Calculated properties

1. BiBa₄SbN [I4mm, #107]: r²SCAN+rVV10 N atomic magnetic moment μ(N) 0.66 μ_B
2. Y6SnTe5 [C2/m]: HSE computed band gap including spin-orbit coupling 0.00 eV
3. CuNa₆Cl₈ [I4/mmm, #139]: r²SCAN shifted to the HSE06 gap refractive index at 589 nm (E ⊥ c) 1.62, real part of the refractive index for E ∥ c at 589 nm 1.65
4. C₁₀H₁₂Br₁₀S₈ [P-1, #2]: HSE computed E_gap 2.0 eV
5. Nd₂CeCs₃S₆ [C2/m, #12]: r²SCAN+rVV10 me*[010] 0.53 m0, a-axis electron effective mass 0.54 m0, electron effective mass perpendicular to the ab plane 0.63 m0
6. Zn₈Pd₂Ir [Immm, #71]: r²SCAN density of states at the Fermi level with spin-orbit coupling 0.29 per eV per atom
7. BaF₄ [R-3m, #166]: r²SCAN E above hull 12 meV/atom, atomization energy per atom 3.63 eV/atom, density 5.04 g/cc
8. Rh₂Mg₃Sr₂ [C2/m, #12]: r²SCAN elastic constant C44 38.3 GPa, elastic constant C55 20.1 GPa, elastic constant C66 26.5 GPa, elastic constant C15 -0.5 GPa, elastic constant C25 6.0 GPa, elastic constant C35 7.7 GPa
9. Al₂ZnPd₉ [P4/mmm, #123]: r²SCAN average Pd Bader charge -0.46 e, average Zn Bader charge 0.56 e, average Al Bader charge 1.79 e
10. SrMg9Ga3 [C2/m]: r²SCAN volume-normalised absorption cross-section of a small spherical particle in water over 400–700 nm 9.9 μm²/μm³, volume-normalised absorption cross-section of a small spherical particle in water over 700–1350 nm 2.4 μm²/μm³
11. Al₂GaMg₈ [Immm, #71]: r²SCAN average volume of magnesium atoms by Bader partitioning 8.7 Å^3, average volume of gallium atoms by Bader partitioning 49.4 Å^3, average volume of aluminum atoms by Bader partitioning 55.2 Å^3
12. Rh₆WNb [P-6m2, #187]: r²SCAN cell volume per atom 14 Å³/atom